Q: What does MS2 give for IrBiO4 (space group C2/c)?
A: The mean density of states in a window of roughly ±0.4 eV centred on EF is 0.553 states/eV per atom.